Ti(0001) on TaN(10−10) (tungsten carbide structure) by r2SCAN+rVV10 (remark: this method failed its lab check) -> ideal work of separation 4.38 J m-2, min(W_sep, 2γ_metal) 4.38 J m-2, θ_c 35 deg